With DFT-PBEsol, we obtain for CoPt3Ni2 [P2/m] an average of the 12 shortest interatomic distances from the Co site of 2.625 angstrom.
Calculations on CoCu [Pmmn] (in the PtCu lattice) with DFT-PBEsol yield an average of the 12 shortest interatomic distances from the Co site of 2.651 angstrom.
Calculations on PtNiCo2 [C2/m] with DFT-PBEsol yield an average of the 12 shortest interatomic distances from the Co site of 2.552 angstrom.
Calculations on AgCoPdSn [Pm] with DFT-PBEsol yield an average of the 12 shortest interatomic distances from the Co site of 2.770 angstrom.
Calculations on Ru2Co [C2/c] with DFT (LDA) yield an average of the 12 shortest interatomic distances from the Co site of 2.566 angstrom.